Calculated properties

DFT-PBE predicts that P substituting for Te in wurtzite MgTe (12.5% P doping, -0.75% biaxial strain in the (0001) plane) (remark: doubtful: the moment doesn't fit the electron count, so bands are partly filled on this k-mesh) has a calculated widest gap near the Fermi level of 2.238 eV and a calculated gap between filled and empty levels of 0.000 eV. Experiment gives undoped MgTe (β, wurtzite, P63mc) a band gap of 3.49 eV (direct).
AM05 predicts that N substituting for O (site 3 of 3) in ordered Sn<sub>0.75</sub>Ge<sub>0.25</sub>O<sub>2</sub> [Immm, #71] (1 out of 16) has a largest spin moment on one atom of 0.556 μB.
DFT-r2SCAN gives Zn substituting for Al (site 3 of 5) in Al5P2As3 [R3m] (1 in 15) a calculated widest gap near the Fermi level of 1.432 eV and a calculated gap between filled and empty levels of 0.000 eV.
PBEsol+D3(BJ)+SOC gives an isolated sheet of ordered GaTe<sub>0.5</sub>Se<sub>0.5</sub> [R3m, #160] (2-layer) (remark: doubtful) an ionization energy of 5.19 eV.